Calculated properties

Within B2GP-PLYP-D3(BJ)//ωB97X-D3(BJ), the dissociation of an isolated HONO molecule into N(OH) and O⁻ upon capture of a free electron (parent molecule: nitrous acid) (remark: not checked against measurements) is found to have a thermodynamic threshold energy at 0 K of 3.93 eV.